Computed values

With r2SCAN, we obtain for a neutral Pd self-interstitial in Y3RhPd2InSn2 (space group Cm, no. 8) (27 atoms per supercell) a density of states within about 0.4 eV of the Fermi level of 0.449 states/eV per atom.